{"formula": "Cu", "sg": "Fm-3m, #225", "case": "Mo-H pair (Mo on Cu's site and interstitial H), 108-site cell, d_pair = 4.04 Å, 1 host neighbor in common, CN(H–Cu) = 6", "xc": "r²SCAN", "excess relaxation volume of the pair over the two separated defects combined [Å^3]": 0.3, "largest shift in position of any host atom [Å]": 0.06, "Bader charge on Mo [e]": 0.55, "minimum Mo-Cu distance [Å]": 2.56, "Mo off-site displacement [Å]": 0.02, "Bader charge on H [e]": -0.29}